First-principles data

Within r2SCAN+rVV10, NaReOCl<sub>4</sub> (P1, No. 1) is found to have a formation enthalpy of -1.35 eV/atom.

double perovskite Ba<sub>2</sub>ScNbO<sub>6</sub> was studied in PBE, where its formation enthalpy equals -3.12 eV/atom.

K<sub>2</sub>NaAgTe<sub>2</sub> (P-4m2, No. 115) was studied in r2SCAN, where its formation enthalpy equals -0.98 eV/atom.

LaOsIrSi<sub>2</sub> (I-4m2, No. 119) was studied in PBE, where its formation enthalpy equals -0.88 eV/atom.

NaBaInSb<sub>2</sub> (I-4m2, No. 119) was studied in r2SCAN+rVV10, where its formation enthalpy equals -0.74 eV/atom.

Within r2SCAN, BaSiB<sub>2</sub>O<sub>6</sub> (Cc, No. 9) is found to have a formation enthalpy of -2.86 eV/atom.

Within r2SCAN+rVV10, AlB<sub>3</sub>O<sub>6</sub> (C2/c, No. 15) is found to have a formation enthalpy of -2.74 eV/atom.

Within PBE, Cs3Cu3As2 (R-3m) is found to have a formation enthalpy of -0.28 eV/atom.

LaAu<sub>2</sub> (P-62m, No. 189) was studied in r2SCAN, where its formation enthalpy equals -0.86 eV/atom.

CsCoF<sub>4</sub> (P4/mmm, No. 123) was studied in r2SCAN, where its formation enthalpy equals -2.55 eV/atom.

K<sub>2</sub>PtI<sub>4</sub>Br<sub>2</sub> (I4/mmm, No. 139) was studied in r2SCAN+rVV10, where its formation enthalpy equals -0.95 eV/atom.

Fe<sub>2</sub>V<sub>4</sub>O<sub>13</sub> (P4/m, No. 83) was studied in r2SCAN+U, where its formation enthalpy equals -2.10 eV/atom.

Within r2SCAN, Mn<sub>4</sub>FeCo<sub>2</sub> (P4/nmm, No. 129) is found to have a formation enthalpy of -0.16 eV/atom.

Within r2SCAN, CdInGaTe<sub>4</sub> (I-4, No. 82) is found to have a formation enthalpy of -0.49 eV/atom.

NaPrMn<sub>2</sub>O<sub>6</sub> (Imm2, No. 44) was studied in r2SCAN, where its formation enthalpy equals -2.44 eV/atom.

LiMgCl<sub>3</sub> (R-3, No. 148) was studied in r2SCAN0, where its formation enthalpy equals -2.16 eV/atom.

Within r2SCAN, TiGaGe (Cmcm) is found to have a formation enthalpy of -0.45 eV/atom.

Within HSE06, LiSrBi (P-62m, No. 189) is found to have a formation enthalpy of -0.94 eV/atom.

Within r2SCAN, CsHg<sub>2</sub> (I4/mcm, No. 140) is found to have a formation enthalpy of -0.20 eV/atom.

Within r2SCAN+rVV10, Li2CeCl6 (P-31m) is found to have a formation enthalpy of -2.20 eV/atom.

Hf5NiSb2 (I4/mcm) was studied in r2SCAN, where its formation enthalpy equals -0.50 eV/atom.

Pr<sub>3</sub>S<sub>3</sub>I<sub>2</sub>Cl (P-3, No. 147) was studied in PBE, where its formation enthalpy equals -1.93 eV/atom.

Within r2SCAN+U, Cu<sub>2</sub>CoO<sub>4</sub> (R3m, No. 160) is found to have a formation enthalpy of -0.89 eV/atom.

Lu<sub>2</sub>VW<sub>2</sub>Si<sub>4</sub> (P2<sub>1</sub>/c, No. 14) was studied in PBE, where its formation enthalpy equals -0.60 eV/atom.

Within r2SCAN, La<sub>12</sub>Mn<sub>2</sub>Ag<sub>3</sub>Zn<sub>2</sub> (Immm, No. 71) is found to have a formation enthalpy of -0.07 eV/atom.

Within r2SCAN, Y3Pt2Ge5 (Cmcm) is found to have a formation enthalpy of -0.91 eV/atom.

Pb<sub>2</sub>MgWO<sub>6</sub> (C2, No. 5) was studied in r2SCAN, where its formation enthalpy equals -2.09 eV/atom.

Within r2SCAN, LiPt<sub>6</sub>Be (R-3, No. 148) is found to have a formation enthalpy of -0.23 eV/atom.

Within vdW-DF-cx, LiPt2Se3 (P-3m1) is found to have a formation enthalpy of -0.52 eV/atom.

TaW3As (P4/nmm) (no spin) was studied in r2SCAN, where its formation enthalpy equals -0.15 eV/atom.

Within r2SCAN+rVV10, BaAs<sub>2</sub>O<sub>6</sub> (P-31m, No. 162) is found to have a formation enthalpy of -1.97 eV/atom.

Within r2SCAN+U, CsNiFeF<sub>6</sub> (P-4m2, No. 115) is found to have a formation enthalpy of -2.66 eV/atom.